Simulation summary

Task: estimate the r²SCAN+U and HSE06 result for Mg2FeO2(BO3) ludwigite.
Answer: ε_∞ 3.47, ionic dielectric constant ε_ion 7.54, refractive index 1.86, refractive index anisotropy (Δn) 0.096, normal-incidence reflectance below the band gap 0.091 and electronic polarisability 9.26 Å³ per formula unit
Measurements on Mg2FeO2(BO3) (Pbam) find a refractive index of 1.85 (ludwigite, at 589 nm, least principal value).

Q: What does HSE06 give for BaZrO3 in Imma?
A: The ε_∞ is 4.24, the refractive index is 2.06, the refractive index anisotropy (Δn) is 0.001, the normal-incidence reflectance below the band gap is 0.120 and the electronic polarisability is 9.22 Å³ per formula unit.
Experimentally, BaZrO3 (Pm-3m) has an electronic permittivity of 4.

Q: What does r²SCAN give for Ba2Ge5Si3O18 in P-6?
A: The ε_∞ is 2.94, the ionic dielectric constant ε_ion is 5.77, the refractive index is 1.72, the refractive index anisotropy (Δn) is 0.017, the normal-incidence reflectance below the band gap is 0.069 and the electronic polarisability is 35.5 Å³ per formula unit.

Task: estimate the r²SCAN+U and HSE06 result for franklinite (ZnFe2O4).
Answer: ε_∞ 4.76, ionic dielectric constant ε_ion 10.4, refractive index 2.18, refractive index anisotropy (Δn) 0.000, normal-incidence reflectance below the band gap 0.138 and electronic polarisability 10.0 Å³ per formula unit
Experiment gives it a refractive index of 2.36 (franklinite, at 671 nm, approximate, Li light, natural mineral).